Simulation summary

Task: estimate the r²SCAN+rVV10 result for tetragonal CsCd2Se3 (P41212).
Answer: formation energy -0.85 eV per atom

Task: estimate the PBE result for LaNiGeH (I41md).
Answer: formation energy -0.61 eV per atom

Q: What does PBE give for monoclinic Li2ZrS3 (C2/c)?
A: The formation energy is -1.51 eV per atom.

Q: What does r²SCAN give for trigonal Ca9Si3Sb2 (P-3m1)?
A: The formation energy is -0.77 eV per atom.

Task: estimate the PBE result for cubic SmRu3 (Pm-3m).
Answer: formation energy 0.35 eV per atom

Task: estimate the PBE result for ScRu2 (P63/mmc).
Answer: formation energy -0.38 eV per atom

Task: estimate the r²SCAN result for tetragonal Li2RaSnS4 (I-42m).
Answer: formation energy -1.42 eV per atom

Q: What does PBE give for tetragonal CsMnAs (P4/nmm)?
A: The formation energy is -0.35 eV per atom.

Task: estimate the r²SCAN+rVV10 result for hexagonal Hg3BeTe2Cl4 (P63mc).
Answer: formation energy -0.88 eV per atom

Q: What does r²SCAN+rVV10 give for tetragonal CaPbTeO6 (P42nm)?
A: The formation energy is -1.65 eV per atom.

Q: What does r²SCAN give for orthorhombic EuWB4 (Cmmm)?
A: The formation energy is -0.42 eV per atom.

Q: What does r²SCANh give for orthorhombic BaCdO2 (Pnma)?
A: The formation energy is -2.05 eV per atom.

Q: What does r²SCAN+U give for monoclinic Mn3OF5 (C2/m)?
A: The formation energy is -2.75 eV per atom.

Task: estimate the r²SCAN result for hexagonal Zr5NiSn3 (P63/mcm).
Answer: formation energy -0.61 eV per atom

Task: estimate the r²SCAN+rVV10 result for orthorhombic CdCoTe2 (Pmc21).
Answer: formation energy -0.21 eV per atom

Task: estimate the r²SCAN+rVV10 result for rhombohedral K2Sr8O9 (R-3m).
Answer: formation energy -2.72 eV per atom

Task: estimate the optB86b-vdW result for Ti2AgZn (P4/mmm).
Answer: formation energy -0.06 eV per atom

Task: estimate the r²SCAN+rVV10 result for orthorhombic MgNi2Bi4 (Fmmm).
Answer: formation energy -0.10 eV per atom

Task: estimate the HSE06 result for rhombohedral SrGaO(BO3) (R3).
Answer: formation energy -2.53 eV per atom

Task: estimate the r²SCAN+rVV10 result for Cs2TlTaS4 (Aem2).
Answer: formation energy -1.27 eV per atom

Task: estimate the r²SCAN result for cubic FeScF6 (Fm-3m).
Answer: formation energy -3.42 eV per atom

Task: estimate the r²SCAN result for rhombohedral Sr2NiTaO6 (R-3).
Answer: formation energy -2.75 eV per atom

Task: estimate the r²SCAN+U result for NiCO3 (R-3c).
Answer: formation energy -1.51 eV per atom
In experiments on it, the formation enthalpy is -682.2 kJ/mol, or -1.414 eV/atom (298 K).

Task: estimate the r²SCAN result for tetragonal LuCrFeSi2 (P4/nmm).
Answer: formation energy -0.52 eV per atom